compound	space group	case	theory	result
Ho8Os6Ir18B5	Pm-3m	-	r2SCAN meta-GGA	V/N 15.1 Å³/atom
Mg3AgSb3	P3m1	-	r²SCAN+rVV10	V/N 25.4 Å³/atom
Al1 Bi1 O6 Ra2	Fm-3m, No. 225	-	r2SCAN meta-GGA	shear modulus μ 81 GPa; Young's modulus 203 GPa
Cl6 Cs2 Cu1 In1	Fm-3m, No. 225	-	HSE06 hybrid DFT	calculated bandgap energy 1.53 eV
Fe3Ni4	I4/mmm	(107) surface	r2SCAN meta-GGA	WF 4.79 eV
C1 Ru4	P-3m1, No. 164	-	r2SCAN meta-GGA	calculated density 11.50 g/cm3; energy above the convex hull of competing phases 167 meV per atom; cohesive energy per atom 6.39 eV/atom; electronic DOS g(EF) 0.63 per eV per atom
cobalt(III) oxyfluoride (CoOF)	Pmmn, No. 59	-	r²SCAN+U+rVV10	total magnetic moment per atom 0.00 Bohr magnetons per atom
Ca2Ni2O5	Pbam	-	r2SCAN meta-GGA	maximum on-site magnetic moment 0.79 μB; magnetisation μ0M 0.00 T; magnitude of the spin polarization at the Fermi level 0.00 %; E(lowest non-FM order) − E(FM) -9 meV per magnetic atom
MgSeO3	P21/m	-	r²SCAN+rVV10	V/N 11.5 Å³/atom
NaBi2InSe4	R-3m	-	r²SCAN+rVV10	V/N 27.4 Å³/atom
AgZnAlO3	P4/nmm	-	r2SCAN meta-GGA	V/N 11.6 Å³/atom
(0001) Al1 O2 Pt3 surface	P-3m1, No. 164	-	r2SCAN meta-GGA	γ_surf 1.42 J m⁻²
FePtInO5	Cc	-	r²SCAN+U	calculated bandgap energy 1.62 eV
Fe2 Ga1 Mn1 O12 Y4	P21/c, No. 14	-	r2SCAN meta-GGA	maximum on-site magnetic moment 3.82 μB; magnetisation μ0M 0.00 T; E(lowest non-FM order) − E(FM) -140 meV per magnetic atom
In2 Ti5 W3	Pmmm, No. 47	-	r2SCAN meta-GGA	ΔEf -0.17 eV/atom
CuO	R-3c	-	r²SCAN+U	bulk modulus K 121 GPa